{"compound": "CdGeHfO6Zn", "space_group": "R3, #146", "method": "LDA+U", "remark": "doubtful: it includes the strain energy of another functional's geometry", "Zn2HfGeO6–Cd2HfGeO6 mixing energy (R3 endmembers as reference) [meV/atom]": 21.57}